Computed values

hydroxylated α-cristobalite SiO$_2$(101) (4.9 OH/nm², single silanols), etch step (*O)3TiF + HF(g) + H2O(g) → (*O)2TiF2···*OH + H2O(g) (HF adding across the Ti-O back bond, with H2O as the proton's relay; Ti in place of the reacting Si atom), in-plane cell area of 1.63 nm² by HSE06-D3(BJ)//r²SCAN+rVV10 with a ωB97M-V cluster correction (remark: r2SCAN+rVV10 missed its lab check on barriers; a lower adsorbed state, with the proton already passed, may exist) → activation barrier (from the adsorbed state) 0.26 eV